1. K2TiRuO6 (Fm-3m, no. 225): BLYP V/N 12 Å³ per atom